DFT results

Formula; Space group; Functional; Remark; Result
LiBaTl4; Cmcm; r²SCAN; -; "first-neighbor distance r(Li–Tl) 2.82 Å; shortest Tl–Tl bond length 3.05 Å; first-neighbor distance r(Ba–Tl) 3.58 Å"
ZrIn2Br2Cl4; C2/m, No. 12; r²SCAN+SOC; -; r2SCAN+SOC band gap 2.45 eV
PbCs2I3Cl; Immm, No. 71; r²SCAN+rVV10; -; "mh* along b 0.16 m_e; hole effective mass along a 0.35 m_e"
Sn2Pd6Se; P-62m, No. 189; r²SCAN; -; "mean Bader charge on palladium atoms -0.21 e; mean Bader charge on tin atoms 0.73 e; mean Bader charge on selenium atoms -0.21 e"
Hf2AuAl; P4/mmm; r²SCAN; -; "Im ε_inter at ħω = 0.5 eV 48; Im ε_inter at ħω = 0.75 eV 46; Im ε_inter at ħω = 1 eV 39; Im ε_inter at ħω = 1.25 eV 36; Im ε_inter at ħω = 1.5 eV 23; Im ε_inter at ħω = 2 eV 17"
CuPtRuTi; Pmmm, No. 47; r²SCAN; -; "R at λ = 450 nm 66 %; R at λ = 550 nm 65 %; R at λ = 633 nm 63 %; R at λ = 650 nm 62 %"
Mn2LaC2; I4/mmm, No. 139; r²SCAN; -; "11 component of the elastic stiffness tensor in Voigt notation 246 GPa; 12 component of the elastic stiffness tensor in Voigt notation 132 GPa; 13 component of the elastic stiffness tensor in Voigt notation 80.8 GPa; 33 component of the elastic stiffness tensor in Voigt notation 227 GPa; 44 component of the elastic stiffness tensor in Voigt notation 53.3 GPa; 66 component of the elastic stiffness tensor in Voigt notation 161 GPa"
Ga4Pd5La2; Fmmm, No. 69; r²SCAN; -; "Vzz(La) -6.12 ×10²¹ V/m²; La quadrupolar asymmetry parameter ηQ 0.75; La quadrupolar coupling magnitude 30.5 MHz; highest NQR transition frequency for La 6.13 MHz; Vzz(Ga) -8.58 ×10²¹ V/m²; Ga quadrupolar asymmetry parameter ηQ 0.30"
Nb4BaO6; P4/mmm, No. 123; r²SCAN; -; "unscreened Drude plasma frequency ħω_p 3.29 eV; minimum Drude plasma frequency over polarization directions 2.93 eV; energy of the lowest plasmon mode 13.40 eV; solar absorptance of an opaque sample 59 %; T_vis of a 10 nm film 37 %; bandwidth of hyperbolic dispersion 0.00 eV"
Ca3Sr3As4P2; P-62m, No. 189; r²SCAN+rVV10 shifted to the HSE06 gap; -; "n(0) 2.73; electronic dielectric constant 7.43; refractive index n (λ = 589 nm) 3.21; long-wavelength birefringence 0.620; Δn at 589 nm 1.065; direct-transition absorption onset at α = 1 × 10⁴ cm⁻¹ 1.95 eV"
NaPbYBr6; P-31c; r²SCAN+rVV10; -; "Vzz(Y) 0.045 ×10²¹ V/m²; Y quadrupolar asymmetry parameter ηQ 0.00; Vzz(Br) 14.8 ×10²¹ V/m²; Br quadrupolar asymmetry parameter ηQ 0.66; Br quadrupolar coupling magnitude 110 MHz; highest NQR transition frequency for Br 59.1 MHz"
Sn2Mg2Ca; I4/mmm, No. 139; r²SCAN; -; "Im ε_inter at ħω = 3 eV 19; Im ε_inter at ħω = 5 eV 5.5"
ZrHSeCl; R3m; r²SCAN+rVV10; -; "mean Zr Bader volume 12.1 Å³; mean H Bader volume 5.5 Å³; mean Se Bader volume 28.9 Å³; mean Cl Bader volume 25.6 Å³"
B20 cobalt monosilicide; -; r²SCAN; -; "ε′(633 nm) 10; ε2 at 633 nm 13"
ZrInAgSe3; P2_1/m, No. 11; HSE06; -; "calculated smallest direct band-gap energy Eg,dir 0.85 eV; calculated band-gap energy (incl. SOC) 0.77 eV"
ZnAg2Ba3; P4/mmm, No. 123; r²SCAN; -; interband ε2 averaged over 800–2500 nm 14
LaRh2B2N; I4/mmm; r²SCAN; metallic, and in good metals electrons carry most of the heat; "electronic thermal conductivity from the Wiedemann–Franz law at room temperature 69 W/mK; K/G 2.42; vl 6.24 km s⁻¹; transverse wave speed cT 3.22 km s⁻¹; vm 3.60 km s⁻¹; Debye temperature TD 461 K; κ_min 1.3 W/mK"
C11H9Cl2N3O; P-1; r²SCAN+rVV10; -; "electron DOS effective mass 7.6 m_e; Nc at room temperature 5.3e+20 cm^-3; energy separation to the next conduction band 0.47 eV; effective mass of holes 8.1 m_e; m*_DOS,h 12 m_e; hole effective density of states (Nv) at room temperature 1.1e+21 cm^-3"
C10H12Br10S8; P-1, No. 2; r²SCAN+SOC; -; "valence-band spin splitting 0.00 meV; valence-band linear Rashba/Dresselhaus spin-splitting coefficient 0.00 eV Å; conduction-band spin splitting 0.00 meV; spin-splitting coefficient α for conduction electrons 0.00 eV Å"
Mn3Fr4F10; I4/mmm, No. 139; HSE06; -; calculated energy gap 5.15 eV
RhNiFe2; Cmmm, No. 65; r²SCAN; -; "orbital-resolved DOS at EF for Fe 3d (eV⁻¹ per Fe atom) 0.89; orbital-resolved DOS at EF for Ni 3d (eV⁻¹ per Ni atom) 0.54; orbital-resolved DOS at EF for Rh 4d (eV⁻¹ per Rh atom) 0.31"
MnPb2KBr8; P2/m, No. 10; r²SCAN+U+rVV10; -; "mean Bader charge on potassium atoms 0.84 e; mean Bader charge on lead atoms 1.24 e; mean Bader charge on manganese atoms 1.40 e; mean Bader charge on bromine atoms -0.59 e"
Ni2YbGe2; I4/mmm, No. 139; r²SCAN; -; "unscreened Drude plasma frequency ħω_p 4.66 eV; minimum Drude plasma frequency over polarization directions 4.49 eV; energy of the lowest plasmon mode 16.60 eV; −ε′/ε″ (633 nm) 0.30; solar absorptance of an opaque sample 40 %; T_vis of a 10 nm film 45 %"
Sn3Pd2NiLa3; P-62m, No. 189; r²SCAN; -; "mean Bader charge on lanthanum atoms 1.43 e; mean Bader charge on nickel atoms -0.61 e; mean Bader charge on palladium atoms -1.19 e; mean Bader charge on tin atoms -0.43 e"